DFT results

PBEsol predicts that In on Si's site near Si on Co's site in cobalt disilicide (Fm$\bar{3}$m) (remark: not checked against measurements) has a formation-energy difference from In_Co of -0.32 eV.